Simulation summary

| formula | symmetry | system | method | remark | result |
|---|---|---|---|---|---|
| orthorhombic La₄In₅S₁₃ | Pbam | - | SevenNet-0 (machine-learned potential) | - | shear modulus (Hill average) 19.24 GPa; Young's modulus (Hill average) 52.07 GPa; Poisson's ratio (Hill average) 0.353; longitudinal speed of sound in a polycrystal 4.188 km/s; transverse speed of sound in a polycrystal 1.996 km/s; elastic Debye temperature 231.2 K |
| tetragonal Au₂HgGeS₄ | I4̄2m | - | r2SCAN | - | density 7.247 g/cm³; mean distance to the nearest neighbour 2.360 Å; lattice constant a 5.695 Å; lattice constant c 11.24 Å; mean distance from the Au site to its 4 nearest neighbours 2.491 Å |
| orthorhombic Ga₄AsTe₃ | Cmmm | - | PBEsol | - | volume 22.8 Å³ per atom |
| monoclinic Sc₃Sb₂Te | C2/m | ordered Immm structure | SCAN+rVV10 | - | density of states within about 0.4 eV of the Fermi level 0.433 states/eV per atom |
| monoclinic HfZrTiTe₆ | Cm | ε = +2% along [010], all other strain components zero | r²SCAN+D3(BJ) | - | density of states within about 0.2 eV of the Fermi level 0.276 states/eV per atom; energy relative to the unstrained cell 2.720 meV/atom; uniaxial stress, positive in tension 1.518 GPa |
| cubic Ba₆TiO₈ | Fm3̄m | - | PBEsol | - | lowest optical phonon at the zone centre (negative if imaginary) 11.80 cm⁻¹ |
| MgCd2HgSe4 | P3m1 | - | PET-OMat-S (machine-learned potential) | - | formation energy -0.67 eV per atom |
| orthorhombic Cs₂TiI₃Cl₃ | Fmm2 | - | HSE06 | - | formation energy -1.66 eV per atom |
| tetragonal Sr₂Cu₂HgO₂Se₂ | I4/mmm | - | r2SCAN | - | density of states within about 0.2 eV of the Fermi level 0.050 states/eV per atom |
| orthorhombic Co₂Pd₆Ni | Fmmm | -1.5% biaxial strain parallel to (001) | r2SCAN | - | volume 13.7 Å³ per atom |
| C8H26Al2N4 | P-1 | - | evGW@r²SCAN | - | calculated band gap 6.87 eV |
| monoclinic C₁₀H₄Cl₄N₂O₂ | C2/c | at a pressure of 6 GPa | r²SCAN+D3(BJ) | without LO-TO splitting | highest zone-center phonon 3248 cm⁻¹ |
| orthorhombic NiPt₂ | Cmmm | - | r2SCAN | - | density of states within about 0.2 eV of the Fermi level 1.190 states/eV per atom; spin polarisation near the Fermi level -54.85 %; largest spin moment on one atom 0.968 μB |
| orthorhombic B₄N₃P | Amm2 | - | WC | doubtful: it includes the strain energy of another functional's geometry | formation energy -0.84 eV per atom |
| rhombohedral MgMnRu₂ | R3̄m | -1.5% biaxial strain parallel to (0001) | PBEsol | - | volume 13.1 Å³ per atom |
| monoclinic yttrium dicarbide | C2/m | - | PET-OMat-S (machine-learned potential) | - | shear modulus (Hill average) 55.03 GPa; Young's modulus (Hill average) 137.5 GPa; Poisson's ratio (Hill average) 0.249; longitudinal speed of sound in a polycrystal 5.914 km/s; transverse speed of sound in a polycrystal 3.416 km/s; elastic Debye temperature 477.1 K |